Simulation summary

formula  symmetry  functional  average distance from the K site to its 8 nearest neighbors [angstrom]
KIBr  Cm, monoclinic  GGA-PBEsol  3.519